First-principles data

monoclinic CsRbSn2O3 in C2, #5 (lattice fixed to that of CsKSn2O3) was studied in DFT (r2SCAN), where its lowest Γ-point phonon frequency excluding acoustic modes (imaginary reported as negative) equals 66.30 cm⁻¹, its average electronic part of the relative permittivity equals 4.285 and its n_avg (long-wavelength limit, mean over directions) equals 2.070. Within HSE06+D3, SeTe2 in P1 (+0.5% biaxial strain in the (001) plane) is found to have a lowest Γ-point phonon frequency excluding acoustic modes (imaginary reported as negative) of 42.83 cm⁻¹. Pt10PbGe in P-1 was studied in AM05 (remark: doubtful: it includes the strain energy of another functional's geometry), where its ΔHf equals -0.04 eV per atom. Within rVV10, monoclinic PdSnS4 in C2/m, #12 is found to have a ΔHf of -0.41 eV per atom. Within HSE06+D3(BJ), Nb2TiSnS8 in P-1 (+3% uniaxial strain along [001]) is found to have a calculated Eg of 0.00 eV. Cd2BN2Cl in C2/c was studied in optB88-vdW, where its lowest Γ-point phonon frequency excluding acoustic modes (imaginary reported as negative) equals 50.03 cm⁻¹. Within hybrid DFT (HSE06), monoclinic In3GaN2Sb2 in C2/m, #12 is found to have an electronic DOS in a window of about ±0.2 eV centered on the Fermi energy of 0.173 states/eV per atom. RhPdO2 in R-3m (-1% uniaxial strain along [11-20]) was studied in OFR2, where its average volume per atom equals 11.9 Å³ per atom. rhombohedral Y2Si in R-3m, #166 was studied in rev-vdW-DF2, where its lowest Γ-point phonon frequency excluding acoustic modes (imaginary reported as negative) equals 132.0 cm⁻¹. Experiment gives ZnGeN2 (Pna21) a refractive index of 2.46 (film, at 632.8 nm, along c, ellipsometry). Within DFT (r2SCAN), orthorhombic ZnGeN2 in Pna21 is found to have a lowest Γ-point phonon frequency excluding acoustic modes (imaginary reported as negative) of 131.0 cm⁻¹, an average electronic part of the relative permittivity of 5.516 and a n_avg (long-wavelength limit, mean over directions) of 2.349. tetragonal Al2NP in P-4m2, #115 was studied in DFT (r2SCAN), where its ε(0) equals 10.8. trigonal Mg2STe in P3m1, #156 was studied in hybrid DFT (HSE06), where its a equals 4.288 angstrom, its c-axis lattice parameter equals 13.98 angstrom, its calculated density equals 3.107 g/cc, its average nearest-neighbor distance equals 2.559 angstrom, its minimum first-shell coordination distance d_min of Mg equals 2.431 angstrom and its d_max from Mg to its first coordination shell equals 2.801 angstrom. monoclinic LiSePS in Pm, #6 was studied in PET-OMAD-S (machine-learned potential) (remark: without LO-TO splitting), where its highest-frequency Γ mode without LO–TO splitting equals 517 cm⁻¹. HfCoCuAl in Pmm2 was studied in PET-OMat-S (machine-learned potential), where its lowest Γ-point phonon frequency excluding acoustic modes (imaginary reported as negative) equals 88.58 cm⁻¹. AgAl7 in P2/m was studied in EAM (force field), where its G_VRH equals 26.84 GPa, its Hill-averaged Young's modulus equals 72.99 GPa, its VRH Poisson's ratio equals 0.360, its speed of sound (longitudinal, polycrystalline) equals 5.757 km s⁻¹, its vt (polycrystal) equals 2.692 km s⁻¹ and its θD from elastic constants equals 353.5 K. cubic Ag3SeO4F in P-43m, #215 was studied in HISS (remark: without LO-TO splitting), where its highest-frequency Γ mode without LO–TO splitting equals 907 cm⁻¹. Experimentally, Al0.25Ga0.75N (alloy, amorphous) has an optical gap of 4.1 eV (film, from transmission cutoff near 300 nm, UV-visible transmission). Ga3AlN4 in Amm2 (-1.5% uniaxial strain along [001]) was studied in SCAN, where its calculated Eg equals 2.60 eV. tetragonal SnPb2CGe2 in I-4m2, #119 was studied in DFT (PBEsol), where its average volume per atom equals 26.0 Å³ per atom. Within DFT (r2SCAN), triclinic CsMgBeCl5 in P1, #1 is found to have an electron effective mass of 0.44 mₑ. Within MACE-MPA-0 (machine-learned potential), Ir2CdGa in P4/mmm (remark: doubtful: it relaxed to a cell whose proportions differ from the given one's by over 8%) is found to have a G_VRH of 63.48 GPa, a Hill-averaged Young's modulus of 169.0 GPa, a C11 of 311.4 GPa, a C12 of 91.11 GPa, a C13 of 145.8 GPa and a C33 of 167.0 GPa. hexagonal SrPt3Zn2 in P6/mmm, #191 was studied in DFT (r2SCAN), where its average volume per atom equals 18.1 Å³ per atom. Within AM05, tetragonal Fe4Pd6ZnAg in I4/mmm, #139 is found to have an electronic DOS in a window of about ±0.4 eV centered on the Fermi energy of 0.712 states/eV per atom, a spin polarization ratio near the Fermi energy of -57.08 % and a maximum spin magnetic moment on a single atom of 3.072 Bohr magnetons. monoclinic Cs2NaInBr4 in P2/m, #10 was studied in hybrid DFT (HSE06), where its average nearest-neighbor distance at the 6-coordinate Cs site equals 3.613 angstrom. Within WC, LuAg2In in Fm-3m is found to have an electronic DOS in a window of about ±0.2 eV centered on the Fermi energy of 0.353 states/eV per atom and an avg. Fermi velocity vF of 7.705 10⁵ m/s. monoclinic Ra4Sr2Se3S3 in C2, #5 was studied in DFT (r2SCAN), where its G_VRH equals 23.75 GPa, its Hill-averaged Young's modulus equals 59.52 GPa, its highest phonon frequency at q = 0 for the cell used in the calculation equals 208.0 cm⁻¹, its alloy formation enthalpy from the Immm parent compounds Ra2SrS3 and Ra2SrSe3 equals 6.363 meV per atom, its VRH Poisson's ratio equals 0.253 and its speed of sound (longitudinal, polycrystalline) equals 3.597 km s⁻¹. Within PET-OMAD-S (machine-learned potential), rhombohedral LuAuSSe in R-3m, #166 is found to have a ΔHf of -0.94 eV per atom. orthorhombic MgCdO2 in Pmmn, #59 was studied in hybrid DFT (HSE06) (remark: doubtful: it includes the strain energy of another functional's geometry), where its total-energy difference E − E_R-3m equals 9.63 meV per atom. Within MACE-MPA-0 (machine-learned potential), orthorhombic Sc2GaAl3 in Pmm2, #25 is found to have a K0 of 78 GPa. Within PET-OMAD-S (machine-learned potential), cubic Ca7MgSi4 in P-43m, #215 is found to have a K0 of 40 GPa. trigonal KSrRhF6 in P312, #149 (biaxially strained by +1% in the (11-20) plane) was studied in SevenNet-l3i5 (machine-learned potential), where its average volume per atom equals 17.4 Å³ per atom. Within SOGGA, tetragonal HfZr4Cu in P4/mmm, #123 is found to have an electronic DOS in a window of about ±0.4 eV centered on the Fermi energy of 1.085 states/eV per atom. Within DFT (r2SCAN), SnC in P42/mnm (-0.5% uniaxial strain along [001]) is found to have a lowest Γ-point phonon frequency excluding acoustic modes (imaginary reported as negative) of 49.83 cm⁻¹.